DFT results

formula, system, theory, minimum C-Ir distance between adsorbate C and surface Ir [Å]
CH₃ on the 0.25 ML fcc-O (2×2) precovered Ir(111) surface, "molecular adsorption, coverage 0.98 nm⁻²", vdW-DF2, 2.17